First-principles data

DFT-r2SCAN predicts that hexagonal CaAuIn (P-6m2, no. 187) has an average net Bader charge per Ca atom of 1.41 e, an average net Bader charge per Au atom of -1.23 e and an average net Bader charge per In atom of -0.18 e.
DFT-r2SCAN predicts that monoclinic rhenium dioxide has a C46 of -75.1 GPa.
DFT-r2SCAN predicts that rhombohedral Li₄Tb₃SbS₈ (R-3m, no. 166) (remark: 4f levels left out) has an energy above the hull (EAH) of 14 meV/atom, a mass per unit volume of 4.45 g/cm³ and an energy of formation including the spin-orbit interaction of -1.765 eV/atom.
DFT-HSE06 gives orthorhombic ZrP₂S₆ (Fdd2, no. 43) a calculated bandgap of 3.00 eV.